DFT results

| crystal | symmetry | functional | per-atom electron population of the occupied Eu(5d) states | occupied Eu 5d band center relative to the valence band maximum [eV] | per-atom electron population of the occupied Eu(4f) states | occupied Eu 4f band center relative to the valence band maximum [eV] | per-atom electron population of the occupied B(2p) states | occupied B 2p band center relative to the valence band maximum [eV] |
|---|---|---|---|---|---|---|---|---|
| SrEuO(BO<sub>3</sub>) | Pnma | DFT-r2SCAN | 1.1 | -2.97 | 6.2 | -0.95 | 1.0 | -4.88 |